Calculated properties

Compound & Symmetry & Method & Result \\
\hline
Cr1 Ge1 Rh2 & I4/mmm, #139 & DFT (LDA) & E_f -0.32 eV/atom \\
ordered CdS₀.₇₅Te₀.₂₅ & C2/m, #12 & BLYP & density of electronic states g(E) within roughly 0.2 eV on either side of the Fermi level 0.125 states/eV per atom \\